Relaxed structures from a DFT study of Si on B's site at the As core of the 30° Shockley partial in BAs (F-43m)

They can include metastable forms and reference structures, such as a clean host or a free molecule. Learned potentials proposed many of the starting structures, and made any amorphous part.

The defect in the dipole's cell (As288B287Si, charge -1), relaxed in r2SCAN:
576
Lattice="18.0959 -16.6167 0.8433 17.1672 16.6167 -0.6945 0 0 13.5337" pbc="T T T"
As 10.566 7.972 -0.265
B 12.539 8.647 -0.167
B 24.26 8.649 -0.21
B 14.584 3.102 -0.054
As 14.53 5.175 -0.112
As 20.401 5.182 -0.092
B 16.486 5.866 -0.09
B 22.339 5.881 -0.137
As 16.467 7.938 -0.104
As 22.321 7.944 -0.146
B 18.422 8.626 -0.099
As 12.549 10.727 -0.147
As 18.427 10.698 -0.076
B 14.525 11.402 -0.085
B 20.379 11.385 -0.095
As 18.516 2.414 -0.019
B 20.448 3.113 -0.046
As 14.569 13.475 -0.018
As 20.406 13.456 -0.039
B 16.541 14.168 0.006
As 16.676 -0.353 0.086
B 12.776 0.317 0.098
B 18.601 0.342 0.065
B 22.654 -2.405 0.223
As 10.847 -0.388 0.158
B 10.924 -2.464 0.26
As 24.707 -5.846 0.378
B 9.045 -5.261 0.418
As 9.019 -3.217 0.415
As 26.686 -3.014 0.421
As 7.091 -5.922 0.502
B 26.681 -5.127 0.471
B 5.186 -2.481 0.615
As 5.252 -0.391 0.747
B 28.706 -2.372 0.774
B 3.351 0.336 0.825
As 34.756 -0.355 0.968
B 32.844 0.353 1.016
As 3.51 2.426 1.016
B 5.501 3.111 1.087
As 28.849 -0.293 1.154
As 5.581 5.194 1.15
B 29.111 3.186 1.294
As 29.138 5.233 1.322
B 7.561 5.891 1.342
B 25.252 5.915 1.442
As 25.242 7.962 1.448
B 9.567 8.668 1.394
As 27.178 2.525 1.486
As 11.569 5.166 1.506
As 23.323 5.197 1.541
As 13.52 7.946 1.542
As 21.437 2.423 1.646
B 11.66 3.08 1.596
B 23.36 3.131 1.583
As 17.475 5.176 1.611
B 13.535 5.865 1.561
B 19.42 5.867 1.6
As 19.398 7.934 1.588
B 15.485 8.631 1.584
B 21.343 8.622 1.559
As 15.494 10.706 1.608
As 21.341 10.683 1.579
B 17.457 11.393 1.626
B 21.534 0.351 1.729
As 9.746 2.275 1.678
As 15.589 2.409 1.663
B 17.528 3.106 1.66
As 17.493 13.467 1.686
B 19.448 14.16 1.677
B 17.74 -13.473 1.842
As 13.777 -0.366 1.794
As 19.604 -0.348 1.761
As 25.396 -0.292 1.752
B 15.698 0.337 1.765
As 15.783 -14.173 1.852
As 17.791 -11.402 1.904
B 19.754 -10.711 1.921
As 19.775 -8.636 1.947
B 15.865 -7.945 1.944
As 15.851 -5.878 1.933
B 17.797 -5.185 1.921
As 11.918 -3.147 1.942
As 17.754 -3.114 1.872
B 13.846 -2.438 1.883
B 19.698 -2.42 1.869
B 9.855 0.234 1.896
B 13.913 -10.698 1.956
As 13.919 -8.636 1.974
B 21.739 -7.947 1.99
As 21.735 -5.869 1.973
B 11.951 -5.215 1.986
B 23.697 -5.168 2.036
As 23.665 -3.089 1.965
B 25.618 -2.355 2.021
B 10.03 -7.99 2.068
As 10.024 -5.948 2.072
As 25.684 -8.635 2.151
As 27.677 -5.848 2.209
B 6.116 -5.256 2.222
B 8.057 -2.578 2.156
B 27.164 0.572 2.173
As 6.12 -3.206 2.27
B 29.664 -5.19 2.377
B 6.241 0.317 2.448
As 29.703 -3.11 2.451
B 31.706 -2.439 2.526
As 8.057 -0.574 2.496
As 2.361 -0.361 2.494
B 0.446 0.348 2.542
As 31.895 -0.354 2.694
B 30.021 0.35 2.775
As 6.528 2.379 2.768
As 30.076 2.453 2.927
B 28.169 5.923 3.035
B 8.575 3.026 3.144
B 26.206 3.29 3.138
As 8.579 5.139 3.064
As 26.207 5.293 3.132
As 10.554 7.954 3.12
B 10.557 5.855 3.157
B 22.344 5.875 3.245
As 22.323 7.936 3.237
B 12.529 8.639 3.218
B 24.267 8.622 3.173
As 12.543 10.725 3.24
As 12.666 2.393 3.327
As 24.326 2.461 3.278
B 14.603 3.104 3.338
B 20.454 3.109 3.336
As 14.535 5.177 3.274
As 20.405 5.178 3.29
B 16.488 5.868 3.293
As 16.468 7.939 3.28
B 18.422 8.628 3.284
As 18.427 10.698 3.306
B 14.519 11.4 3.303
B 20.379 11.386 3.288
As 20.404 13.457 3.342
B 18.62 0.342 3.447
B 24.36 0.371 3.391
As 18.521 2.414 3.364
As 14.561 13.476 3.373
B 16.533 14.167 3.397
As 18.683 -14.178 3.525
As 16.689 -0.353 3.469
As 22.477 -0.334 3.459
B 12.813 0.319 3.476
B 14.842 -13.464 3.573
B 20.654 -13.477 3.554
As 14.877 -11.396 3.627
As 20.723 -11.404 3.615
B 16.827 -10.706 3.607
As 16.84 -8.636 3.631
B 18.794 -7.945 3.635
As 18.783 -5.874 3.623
B 14.871 -5.191 3.625
B 20.737 -5.183 3.645
As 14.831 -3.123 3.579
As 20.695 -3.111 3.588
B 10.947 -2.489 3.65
B 16.766 -2.425 3.553
B 22.64 -2.404 3.611
As 10.918 -0.412 3.566
B 22.703 -10.723 3.679
As 11.005 -8.651 3.744
As 22.727 -8.637 3.7
B 12.946 -7.951 3.679
As 12.933 -5.891 3.67
B 24.698 -7.937 3.805
As 24.708 -5.845 3.765
B 9.058 -5.307 3.789
As 9.047 -3.281 3.787
As 26.7 -3.028 3.799
As 7.096 -5.943 3.884
B 26.686 -5.133 3.853
B 5.179 -2.47 3.991
B 27.225 0.568 3.997
B 28.733 -2.39 4.136
As 5.227 -0.367 4.114
B 3.334 0.347 4.197
As 34.737 -0.356 4.379
As 28.981 -0.317 4.416
B 32.817 0.351 4.43
As 3.538 2.43 4.384
B 5.551 3.105 4.459
As 5.592 5.185 4.536
B 29.13 3.194 4.645
As 27.21 2.516 4.716
As 29.143 5.238 4.696
B 7.578 5.854 4.704
B 9.564 8.664 4.776
As 9.653 2.352 4.911
As 11.57 5.167 4.883
As 23.32 5.198 4.934
B 13.534 5.866 4.943
B 25.251 5.917 4.857
As 13.52 7.944 4.924
As 25.242 7.963 4.857
B 21.345 8.624 4.94
As 25.523 -0.277 5.013
As 21.434 2.424 5.039
B 11.618 3.087 4.956
B 17.533 3.106 5.045
B 23.355 3.133 4.974
As 17.477 5.177 4.994
B 19.422 5.868 4.982
As 19.4 7.935 4.97
B 15.485 8.63 4.967
As 15.496 10.704 4.991
As 21.344 10.687 4.96
B 17.459 11.392 5.009
B 15.705 0.338 5.15
B 21.516 0.351 5.138
As 15.596 2.41 5.05
As 17.498 13.465 5.068
B 19.453 14.162 5.059
As 15.775 -14.174 5.245
B 17.733 -13.474 5.235
As 8.074 -0.575 5.226
As 13.786 -0.366 5.184
As 19.595 -0.348 5.165
B 9.899 0.296 5.214
As 17.789 -11.401 5.291
B 13.916 -10.695 5.336
B 19.753 -10.709 5.308
As 19.775 -8.634 5.332
B 15.866 -7.944 5.328
As 15.851 -5.877 5.318
B 17.797 -5.185 5.306
As 11.927 -3.155 5.334
As 17.753 -3.115 5.259
As 23.678 -3.076 5.344
B 13.851 -2.439 5.268
B 19.695 -2.42 5.257
As 13.921 -8.635 5.358
B 21.74 -7.945 5.376
As 21.738 -5.864 5.356
B 11.955 -5.22 5.373
B 23.703 -5.159 5.419
B 25.643 -2.342 5.385
As 25.692 -8.659 5.523
B 10.031 -7.991 5.46
As 10.027 -5.951 5.463
B 8.075 -2.588 5.48
As 27.673 -5.851 5.595
B 6.119 -5.249 5.597
As 6.128 -3.195 5.638
B 29.656 -5.186 5.766
As 29.69 -3.101 5.846
B 6.299 0.306 5.799
B 31.686 -2.433 5.918
As 2.377 -0.36 5.874
B 0.47 0.348 5.922
As 31.797 -0.341 6.109
As 6.55 2.371 6.147
B 29.849 0.384 6.198
As 30.024 2.466 6.317
As 8.578 5.133 6.44
B 28.175 5.907 6.42
B 8.578 3.024 6.484
B 26.268 3.119 6.511
As 26.242 5.202 6.51
B 10.555 5.852 6.535
As 10.555 7.95 6.5
B 22.34 5.882 6.63
As 22.322 7.944 6.62
B 12.529 8.636 6.599
B 24.261 8.649 6.555
As 12.545 10.72 6.62
B 24.511 0.384 6.74
As 12.639 2.397 6.692
As 18.52 2.415 6.749
As 24.348 2.444 6.654
B 14.587 3.104 6.714
B 20.451 3.113 6.722
As 14.533 5.177 6.656
As 20.403 5.182 6.675
B 16.488 5.868 6.677
As 16.468 7.94 6.663
B 18.423 8.628 6.667
As 18.43 10.7 6.69
B 14.521 11.398 6.682
B 20.382 11.389 6.67
As 14.567 13.473 6.75
As 20.414 13.461 6.722
As 22.558 -0.333 6.821
B 18.603 0.342 6.836
B 16.539 14.166 6.774
As 18.7 -14.178 6.903
B 20.675 -13.478 6.927
B 16.763 -2.426 6.939
As 10.876 -0.386 6.922
As 16.679 -0.354 6.859
B 12.787 0.324 6.851
B 14.816 -13.47 6.96
As 14.867 -11.399 7.013
As 20.73 -11.405 6.996
B 16.821 -10.707 6.992
As 16.838 -8.636 7.016
B 18.793 -7.944 7.019
As 18.784 -5.872 7.007
B 14.869 -5.193 7.011
B 20.74 -5.18 7.027
As 14.828 -3.124 6.967
As 20.701 -3.106 6.97
B 10.938 -2.466 7.019
B 22.653 -2.403 6.991
B 22.708 -10.726 7.059
As 11.001 -8.657 7.133
As 22.73 -8.641 7.081
B 12.944 -7.957 7.064
As 12.93 -5.896 7.057
As 24.708 -5.85 7.145
B 24.703 -7.949 7.178
B 9.052 -5.27 7.162
B 26.68 -5.128 7.238
As 9.036 -3.231 7.158
As 26.685 -3.015 7.188
As 7.095 -5.921 7.265
B 5.194 -2.468 7.372
B 28.705 -2.373 7.541
As 5.279 -0.371 7.496
B 3.361 0.339 7.57
As 34.752 -0.356 7.738
B 32.842 0.352 7.785
As 3.544 2.422 7.761
B 5.555 3.094 7.834
As 28.849 -0.294 7.922
As 5.595 5.179 7.915
B 29.111 3.186 8.064
As 29.137 5.234 8.092
B 7.578 5.856 8.079
As 9.648 2.348 8.245
B 25.252 5.919 8.21
As 25.241 7.968 8.218
B 9.565 8.663 8.155
As 27.178 2.525 8.254
B 11.609 3.088 8.333
As 11.568 5.167 8.262
As 23.323 5.199 8.308
B 13.533 5.867 8.326
As 13.519 7.945 8.307
B 21.346 8.628 8.324
As 21.347 10.691 8.343
As 15.591 2.41 8.427
As 21.438 2.425 8.414
B 17.53 3.106 8.426
B 23.361 3.132 8.351
As 17.476 5.177 8.378
B 19.421 5.869 8.367
As 19.4 7.937 8.355
B 15.485 8.632 8.35
As 15.496 10.707 8.375
B 17.459 11.395 8.392
B 19.457 14.162 8.44
As 8.041 -0.544 8.485
As 19.604 -0.347 8.531
As 25.396 -0.291 8.519
B 15.688 0.338 8.534
B 21.534 0.353 8.497
As 17.499 13.468 8.451
As 15.781 -14.173 8.618
B 17.736 -13.473 8.606
As 17.754 -3.114 8.642
B 19.698 -2.419 8.638
As 13.761 -0.363 8.566
B 9.866 0.293 8.581
As 17.791 -11.402 8.67
B 13.912 -10.697 8.725
B 19.753 -10.709 8.686
As 13.918 -8.636 8.745
As 19.774 -8.635 8.713
B 15.864 -7.944 8.713
As 15.85 -5.877 8.702
As 21.735 -5.868 8.739
B 17.797 -5.184 8.69
As 11.912 -3.146 8.71
As 23.665 -3.088 8.731
B 13.84 -2.436 8.651
B 10.024 -7.97 8.841
B 21.739 -7.946 8.755
As 10.012 -5.918 8.847
B 11.948 -5.211 8.752
B 23.697 -5.167 8.8
B 25.618 -2.354 8.788
As 25.693 -8.659 8.902
B 8.069 -2.53 8.861
B 27.164 0.572 8.941
As 27.676 -5.853 8.974
B 6.122 -5.241 8.983
As 6.139 -3.188 9.02
B 29.663 -5.192 9.143
As 29.703 -3.112 9.217
B 6.337 0.299 9.216
B 31.706 -2.44 9.293
As 2.381 -0.361 9.251
B 0.459 0.346 9.304
As 31.895 -0.355 9.463
B 30.021 0.349 9.544
As 6.542 2.366 9.525
As 30.076 2.452 9.694
B 8.562 3.034 9.814
As 8.578 5.14 9.814
B 28.166 5.931 9.804
B 26.207 3.292 9.906
As 26.206 5.297 9.9
B 10.556 5.856 9.915
As 10.555 7.954 9.883
B 24.268 8.637 9.94
As 24.326 2.462 10.046
As 14.532 5.176 10.037
B 22.345 5.88 10.012
As 16.468 7.939 10.046
As 22.325 7.943 10.003
B 12.53 8.64 9.984
As 12.544 10.725 10.006
As 12.652 2.394 10.061
As 18.52 2.415 10.131
B 14.593 3.102 10.091
B 20.454 3.111 10.104
As 20.406 5.181 10.058
B 16.486 5.868 10.06
B 18.423 8.629 10.05
As 18.43 10.699 10.072
B 14.521 11.401 10.069
B 20.382 11.388 10.053
As 14.564 13.477 10.14
As 20.414 13.459 10.105
As 16.681 -0.352 10.237
As 22.478 -0.333 10.226
B 12.759 0.319 10.243
B 18.615 0.343 10.215
B 24.361 0.372 10.158
B 16.539 14.167 10.162
As 18.687 -14.18 10.28
B 14.843 -13.464 10.339
B 20.657 -13.48 10.294
As 14.824 -3.12 10.348
B 16.761 -2.423 10.321
As 10.836 -0.407 10.285
As 14.877 -11.396 10.394
As 20.725 -11.406 10.374
B 16.827 -10.706 10.374
B 22.703 -10.723 10.433
As 16.84 -8.636 10.398
B 12.943 -7.946 10.447
B 18.794 -7.945 10.402
As 12.927 -5.885 10.438
As 18.783 -5.874 10.39
B 14.867 -5.188 10.393
B 20.737 -5.183 10.411
As 20.695 -3.111 10.355
B 10.927 -2.47 10.399
B 22.641 -2.404 10.377
As 11 -8.639 10.513
As 22.728 -8.638 10.46
As 24.709 -5.847 10.524
B 24.699 -7.94 10.552
B 9.037 -5.23 10.56
B 26.686 -5.134 10.616
As 9.006 -3.17 10.555
As 26.7 -3.028 10.564
As 7.095 -5.923 10.65
B 5.194 -2.475 10.753
B 27.225 0.568 10.764
B 28.733 -2.39 10.902
As 5.293 -0.394 10.865
B 3.378 0.333 10.943
As 34.747 -0.356 11.143
As 3.516 2.421 11.124
As 28.981 -0.317 11.182
B 32.824 0.35 11.195
B 5.5 3.113 11.168
As 5.581 5.192 11.293
B 29.131 3.194 11.41
B 7.563 5.885 11.437
As 9.719 2.287 11.497
As 27.211 2.517 11.483
As 29.144 5.239 11.46
B 9.566 8.669 11.538
As 11.567 5.167 11.643
B 25.25 5.923 11.623
As 25.24 7.971 11.622
B 11.641 3.085 11.704
B 23.355 3.134 11.741
As 23.32 5.201 11.7
B 13.533 5.865 11.709
B 19.42 5.868 11.749
As 13.521 7.945 11.69
As 19.399 7.936 11.737
B 15.486 8.63 11.733
B 21.345 8.627 11.707
As 21.345 10.69 11.728
As 25.523 -0.277 11.779
As 15.586 2.409 11.811
As 21.433 2.425 11.805
B 17.526 3.105 11.81
As 17.474 5.176 11.76
As 15.498 10.705 11.757
B 17.461 11.393 11.775
As 17.503 13.466 11.834
B 19.462 14.161 11.824
As 13.757 -0.363 11.944
As 19.594 -0.348 11.93
B 9.806 0.257 11.942
B 15.687 0.338 11.914
B 21.515 0.352 11.904
As 15.779 -14.174 12.009
B 17.739 -13.475 11.995
As 17.752 -3.114 12.025
B 13.837 -2.435 12.034
B 19.695 -2.42 12.023
As 17.791 -11.403 12.055
B 13.916 -10.694 12.102
B 19.754 -10.711 12.07
As 13.92 -8.633 12.124
As 19.776 -8.636 12.097
B 15.866 -7.943 12.094
B 21.741 -7.945 12.138
As 15.85 -5.876 12.084
As 21.739 -5.865 12.121
B 11.945 -5.205 12.138
B 17.796 -5.184 12.072
As 11.907 -3.139 12.094
As 23.679 -3.077 12.109
B 10.023 -7.968 12.225
As 10.01 -5.915 12.228
B 23.704 -5.162 12.181
B 25.644 -2.342 12.151
As 25.686 -8.638 12.277
B 8.05 -2.513 12.299
As 27.674 -5.847 12.36
B 6.119 -5.242 12.368
As 6.129 -3.188 12.412
B 29.658 -5.184 12.532
As 29.691 -3.099 12.612
As 2.398 -0.361 12.632
B 6.21 0.274 12.587
B 31.688 -2.432 12.684
As 8.067 -0.51 12.686
B 0.484 0.346 12.685
As 31.8 -0.341 12.874
As 6.32 2.32 12.878
B 29.851 0.384 12.963
As 30.027 2.466 13.082
As 8.571 5.297 13.205
B 28.176 5.907 13.181
Si 8.54 2.964 13.293
B 26.268 3.119 13.277
As 26.242 5.202 13.274
B 10.582 5.88 13.304
As 24.348 2.443 13.42
B 24.511 0.383 13.506
As 12.639 2.387 13.459
As 22.559 -0.335 13.586
As 18.699 -14.179 13.668
B 14.82 -13.47 13.726
B 20.672 -13.481 13.689
As 14.825 -3.123 13.729
As 20.701 -3.107 13.735
B 16.761 -2.425 13.703
As 14.869 -11.399 13.778
As 20.727 -11.407 13.76
B 16.823 -10.709 13.757
B 22.702 -10.721 13.821
As 16.839 -8.637 13.781
As 22.727 -8.637 13.846
B 12.943 -7.954 13.828
B 18.795 -7.946 13.785
As 12.928 -5.891 13.819
As 18.785 -5.873 13.772
B 14.867 -5.192 13.775
B 20.741 -5.181 13.793
As 11.001 -8.657 13.891
B 24.7 -7.943 13.945
